First-principles data

Ti2IrRhNi2Al2 in P-4m2, Nb replacing Ti, 1 in every 8 substituted by r²SCAN+SOC (remark: doubtful: it includes the strain energy of another functional's geometry) => substitution energy 1.13 eV
InGa2AsSb2 in P3m1, Si substituting for Ga (site 2 of 4), 1 in 12 by DFT (PBEsol) (remark: doubtful) => substitution energy 1.06 eV
ordered GaAs0.5Sb0.5 in P1, Sn replacing As (site 2 of 2), 1 in every 8 substituted by BEEF-vdW => substitution energy 1.09 eV
ordered Cd0.2Zn0.8O in I-4m2, Bi replacing Cd, 1 in every 5 substituted by DFT (r2SCAN) => substitution energy 1.51 eV
RuAl2 in I4/mmm, Co replacing Al, 1 in every 32 substituted by DFT (PBEsol) => substitution energy 1.69 eV
WFePd6 in P4/mmm, Mn replacing Fe, 1 in every 4 substituted by MACE-MPA-0 (machine-learned potential) => substitution energy -0.86 eV
La2AgIr3Ge4 in C222, Mn replacing Ir (4-fold site), 1 in every 9 substituted by MACE-MPA-0 (machine-learned potential) => substitution energy 0.54 eV
SrCo2Al9 in P6/mmm, Ni replacing Co, 1 in every 4 substituted by DFT (PBEsol) => substitution energy 0.20 eV